Simulation summary

C28H28N4O2S2 in P-1 by r2SCAN+rVV10 shifted to the HSE06 gap -> onset of direct absorption at 1 per μm 3.10 eV, theoretical onset above band gap 0.00 eV, onset of direct absorption at 10 per μm 3.63 eV, direct absorption at 589 nm 0.00 per μm, efficiency of an ideal solar cell 0.5 μm thick by direct absorption 2.4 %
Na3Li3CrBr8 in C2/m by r2SCAN+U+rVV10 shifted to the HSE06 gap -> onset of direct absorption at 1 per μm 2.81 eV, theoretical onset above band gap 0.14 eV, onset of direct absorption at 10 per μm 5.95 eV, direct absorption at 589 nm 0.00 per μm, efficiency of an ideal solar cell 0.5 μm thick by direct absorption 3.8 %
NH4Zn(HPO4)(H2PO4) in P2_1/c by r2SCAN+rVV10 shifted to the HSE06 gap -> onset of direct absorption at 1 per μm 7.33 eV, theoretical onset above band gap 0.63 eV, onset of direct absorption at 10 per μm 8.27 eV, direct absorption at 589 nm 0.00 per μm, efficiency of an ideal solar cell 0.5 μm thick by direct absorption 0.0 %
CdZn2F6 in C2/m by r2SCAN shifted to the HSE06 gap -> onset of direct absorption at 1 per μm 6.63 eV, theoretical onset above band gap 1.12 eV, onset of direct absorption at 10 per μm 7.34 eV, direct absorption at 589 nm 0.00 per μm, efficiency of an ideal solar cell 0.5 μm thick by direct absorption 0.0 %
Rb2TiF6 in P63mc by r2SCAN shifted to the HSE06 gap -> onset of direct absorption at 1 per μm 7.27 eV, theoretical onset above band gap 0.01 eV, onset of direct absorption at 10 per μm 7.58 eV, direct absorption at 589 nm 0.00 per μm, efficiency of an ideal solar cell 0.5 μm thick by direct absorption 0.0 %
C13H17NO3S3 in P-1 by r2SCAN+rVV10 shifted to the HSE06 gap -> onset of direct absorption at 1 per μm 4.01 eV, theoretical onset above band gap 0.42 eV, onset of direct absorption at 10 per μm 5.32 eV, direct absorption at 589 nm 0.00 per μm, efficiency of an ideal solar cell 0.5 μm thick by direct absorption 0.3 %
Ba3Y2O5Br2 in I4/mmm by r2SCAN shifted to the HSE06 gap -> onset of direct absorption at 1 per μm 5.90 eV, theoretical onset above band gap 0.70 eV, onset of direct absorption at 10 per μm 6.32 eV, direct absorption at 589 nm 0.00 per μm, efficiency of an ideal solar cell 0.5 μm thick by direct absorption 0.0 %
C10H17Br2N3 in P2_1 by r2SCAN+rVV10 shifted to the HSE06 gap -> onset of direct absorption at 1 per μm 4.08 eV, theoretical onset above band gap 0.08 eV, onset of direct absorption at 10 per μm 4.08 eV, direct absorption at 589 nm 0.00 per μm, efficiency of an ideal solar cell 0.5 μm thick by direct absorption 0.0 %
C13H19N3O5 in P2_1 by r2SCAN+rVV10 shifted to the HSE06 gap -> onset of direct absorption at 1 per μm 4.20 eV, theoretical onset above band gap 0.03 eV, onset of direct absorption at 10 per μm 4.22 eV, direct absorption at 589 nm 0.00 per μm, efficiency of an ideal solar cell 0.5 μm thick by direct absorption 0.0 %
CsNaSeF6 in P312 by r2SCAN shifted to the HSE06 gap -> onset of direct absorption at 1 per μm 5.86 eV, theoretical onset above band gap 0.06 eV, onset of direct absorption at 10 per μm 5.97 eV, direct absorption at 589 nm 0.00 per μm, efficiency of an ideal solar cell 0.5 μm thick by direct absorption 0.0 %
FrGa3Cl8 in C2/m by r2SCAN+rVV10 shifted to the HSE06 gap -> onset of direct absorption at 1 per μm 5.17 eV, theoretical onset above band gap 0.11 eV, onset of direct absorption at 10 per μm 5.19 eV, direct absorption at 589 nm 0.00 per μm, efficiency of an ideal solar cell 0.5 μm thick by direct absorption 0.0 %
K3OsN3 in Cmcm by r2SCAN shifted to the HSE06 gap -> onset of direct absorption at 1 per μm 3.97 eV, theoretical onset above band gap 0.46 eV, onset of direct absorption at 10 per μm 4.64 eV, direct absorption at 589 nm 0.00 per μm, efficiency of an ideal solar cell 0.5 μm thick by direct absorption 0.3 %
Li4NiSeO6 in C2 by r2SCAN+U shifted to the HSE06 gap -> onset of direct absorption at 1 per μm 4.66 eV, theoretical onset above band gap 0.77 eV, onset of direct absorption at 10 per μm 5.33 eV, direct absorption at 589 nm 0.00 per μm, efficiency of an ideal solar cell 0.5 μm thick by direct absorption 0.0 %
Cs2ReBrCl5 in I4mm by r2SCAN+rVV10 shifted to the HSE06 gap -> onset of direct absorption at 1 per μm 3.20 eV, theoretical onset above band gap 0.18 eV, onset of direct absorption at 10 per μm 3.26 eV, direct absorption at 589 nm 0.00 per μm, efficiency of an ideal solar cell 0.5 μm thick by direct absorption 1.4 %
glaserite-type Na3Fe(PO4)2 by r2SCAN+U shifted to the HSE06 gap -> onset of direct absorption at 1 per μm 3.87 eV, theoretical onset above band gap 0.03 eV, onset of direct absorption at 10 per μm 3.99 eV, direct absorption at 589 nm 0.00 per μm, efficiency of an ideal solar cell 0.5 μm thick by direct absorption 0.1 %
NaAsO3NH3 in P6_3 by r2SCAN shifted to the HSE06 gap -> onset of direct absorption at 1 per μm 6.34 eV, theoretical onset above band gap 0.42 eV, onset of direct absorption at 10 per μm 6.73 eV, direct absorption at 589 nm 0.00 per μm, efficiency of an ideal solar cell 0.5 μm thick by direct absorption 0.0 %